formula, case, theory, smallest-magnitude principal value of the ¹⁴N hyperfine tensor [MHz], intermediate-magnitude principal value of the ¹⁴N hyperfine tensor [MHz], ¹⁴N hyperfine A-tensor eigenvalue with the largest absolute value [MHz], core spin-polarisation contribution to the ¹⁴N Fermi contact term [MHz]
beta-trisilicon tetranitride, "(B_Si–C_Si) defect complex, charge 0, spin 1/2, about C1 symmetry, nucleus: N with 3 Si at 1.75 to 1.76 Å, 2.78 Å from the atom with the most spin", HSE06, 2.27, 2.28, 14.1, -3.75